Computed values

| Crystal | Symmetry | Method | Result | experimental value |
|---|---|---|---|---|
| TiFe5 | #216 | r²SCAN | ΔE_f -0.1 eV per atom | - |
| Na2MgH4 | I4/mmm | r2SCAN+rVV10 | mass per unit volume 1.46 g/cm^3; decomposition energy ΔE_d (compound minus competing phases) 18 meV atom⁻¹; crystal binding energy relative to isolated atoms 2.22 eV per atom | - |
| thallium tetrafluoroaluminate | #123 | r²SCAN | mass per unit volume 6.09 g/cm^3; decomposition energy ΔE_d (compound minus competing phases) 7 meV atom⁻¹; crystal binding energy relative to isolated atoms 4.78 eV per atom | density 6.09 g/cm³ (tetragonal) |
| Sr4MnTe5 | #166 | r²SCAN | highest magnetic moment on any atom 4.25 μ_B; saturation magnetization 0.00 T; energetic preference for ferromagnetism over the lowest-lying alternative ordering -60 meV per magnetic atom | - |